NiTi2NbN5 (nickel titanium niobium nitride) (space group Cm, No. 8)
functional: DFT-r2SCAN
formation enthalpy: -1.10 eV per atom